First-principles data

Compound; Symmetry; Case; Functional; Calculated energy gap [eV]
LaAgMo2O8; I-4; -; DFT-r2SCAN; 2.82
ordered MgHf0.5Ti0.5O3; R3; -0.75% [0001] uniaxial strain; DFT-HSE06; 5.40